{"formula": "orthorhombic VTaSr₄N₂O₆", "sg": "Amm2", "xc": "r²SCAN", "conduction-band effective mass [m_0]": 1.30}